Calculated properties

We ran DFT (r2SCAN) on yttrium platinum silicide (YPt3Si) (I4mm) and found that its theoretical bandgap is 0.0 eV.
When manganese silicide (Mn2Si) (I4/mmm) is calculated with DFT (r2SCAN), the resistivity–mean free path product along the worst axis is 69.6 ×10⁻¹⁶ Ω m².